- strontium copper oxide SrCu2O2 in I4_1/amd: DFT (r2SCAN) rms displacement along one axis (O, 0 K) 6.4 pm, rms displacement along one axis (O, 300 K) 11.4 pm, rms displacement along one axis (Cu, 0 K) 5.0 pm, rms displacement along one axis (Cu, 300 K) 11.6 pm, rms displacement along one axis (Sr, 0 K) 4.3 pm, rms displacement along one axis (Sr, 300 K) 9.6 pm
- PbFCl-type YSF: DFT (r2SCAN) rms displacement along one axis (F, 0 K) 5.9 pm, rms displacement along one axis (F, 300 K) 8.8 pm, rms displacement along one axis (S, 0 K) 4.7 pm, rms displacement along one axis (S, 300 K) 7.4 pm, rms displacement along one axis (Y, 0 K) 3.7 pm, rms displacement along one axis (Y, 300 K) 7.0 pm
- BaCuSi2P3 in P2_1/m: DFT (r2SCAN) rms displacement along one axis (Ba, 0 K) 4.4 pm, rms displacement along one axis (Ba, 300 K) 12.2 pm
- Mg3BN3 in P4/mmm: DFT (r2SCAN) (remark: By 300 K the gap moves by over half of itself, which is too much for a theory of second order) rms displacement along one axis (B, 0 K) 5.9 pm, rms displacement along one axis (B, 300 K) 8.2 pm, rms displacement along one axis (N, 0 K) 5.7 pm, rms displacement along one axis (N, 300 K) 8.2 pm, rms displacement along one axis (Mg, 0 K) 5.2 pm, rms displacement along one axis (Mg, 300 K) 7.9 pm
- Ca2Ga2SiO6(OH)2 in I-42m: DFT (r2SCAN) rms displacement along one axis (Ca, 0 K) 5.0 pm, rms displacement along one axis (Ca, 300 K) 9.5 pm, rms displacement along one axis (Ga, 0 K) 3.8 pm, rms displacement along one axis (Ga, 300 K) 7.5 pm
- HP-clinoenstatite MgSiO3: DFT (r2SCAN) rms displacement along one axis (O, 0 K) 5.2 pm, rms displacement along one axis (O, 300 K) 7.1 pm, rms displacement along one axis (Mg, 0 K) 5.0 pm, rms displacement along one axis (Mg, 300 K) 7.3 pm, rms displacement along one axis (Si, 0 K) 3.9 pm, rms displacement along one axis (Si, 300 K) 5.7 pm
- kesterite Ag2ZnSnTe4: DFT (r2SCAN) rms displacement along one axis (Te, 0 K) 4.2 pm, rms displacement along one axis (Te, 300 K) 13.0 pm
- ordered ZnTe0.5Se0.5 in P-4m2: DFT (r2SCAN) rms displacement along one axis (Zn, 0 K) 4.9 pm, rms displacement along one axis (Zn, 300 K) 11.6 pm, rms displacement along one axis (Se, 0 K) 4.2 pm, rms displacement along one axis (Se, 300 K) 9.8 pm, rms displacement along one axis (Te, 0 K) 3.8 pm, rms displacement along one axis (Te, 300 K) 9.8 pm
- mercury beryllium selenide HgBeSe2 in Pna2_1: DFT (r2SCAN) rms displacement along one axis (Be, 0 K) 7.0 pm, rms displacement along one axis (Be, 300 K) 10.8 pm, rms displacement along one axis (Se, 0 K) 4.2 pm, rms displacement along one axis (Se, 300 K) 9.9 pm, rms displacement along one axis (Hg, 0 K) 4.3 pm, rms displacement along one axis (Hg, 300 K) 14.4 pm
- Rb4AuICl2 in P2/m: DFT (r2SCAN) rms displacement along one axis (Au, 0 K) 5.1 pm, rms displacement along one axis (Au, 300 K) 20.1 pm
- ordered GeSe0.5S0.5 in P2_1/m: DFT (r2SCAN) rms displacement along one axis (S, 0 K) 5.5 pm, rms displacement along one axis (S, 300 K) 11.8 pm, rms displacement along one axis (Ge, 0 K) 4.9 pm, rms displacement along one axis (Ge, 300 K) 12.5 pm, rms displacement along one axis (Se, 0 K) 4.6 pm, rms displacement along one axis (Se, 300 K) 11.9 pm
- monoclinic ZrO2: DFT (r2SCAN) rms displacement along one axis (O, 0 K) 5.4 pm, rms displacement along one axis (O, 300 K) 7.5 pm, rms displacement along one axis (Zr, 0 K) 3.2 pm, rms displacement along one axis (Zr, 300 K) 5.6 pm
- YAB (YAl3(BO3)4) in R32: DFT (r2SCAN) rms displacement along one axis (Y, 0 K) 3.7 pm, rms displacement along one axis (Y, 300 K) 7.1 pm
- alpha-Ga4GeO8 in C2/m: DFT (r2SCAN) rms displacement along one axis (O, 0 K) 5.2 pm, rms displacement along one axis (O, 300 K) 7.4 pm, rms displacement along one axis (Ga, 0 K) 3.5 pm, rms displacement along one axis (Ga, 300 K) 6.3 pm, rms displacement along one axis (Ge, 0 K) 3.3 pm, rms displacement along one axis (Ge, 300 K) 5.9 pm
- magnesium zinc oxide MgZn2O3 in Cc: DFT (r2SCAN) rms displacement along one axis (O, 0 K) 5.4 pm, rms displacement along one axis (O, 300 K) 8.1 pm, rms displacement along one axis (Mg, 0 K) 5.0 pm, rms displacement along one axis (Mg, 300 K) 8.0 pm, rms displacement along one axis (Zn, 0 K) 4.2 pm, rms displacement along one axis (Zn, 300 K) 8.4 pm
- Mg2CdSeS2 in Cmc2_1: DFT (r2SCAN) rms displacement along one axis (Cd, 0 K) 4.6 pm, rms displacement along one axis (Cd, 300 K) 12.9 pm
- CuBS2 in I-42d: DFT (r2SCAN) rms displacement along one axis (B, 0 K) 5.7 pm, rms displacement along one axis (B, 300 K) 7.5 pm, rms displacement along one axis (S, 0 K) 4.4 pm, rms displacement along one axis (S, 300 K) 6.8 pm, rms displacement along one axis (Cu, 0 K) 4.7 pm, rms displacement along one axis (Cu, 300 K) 9.4 pm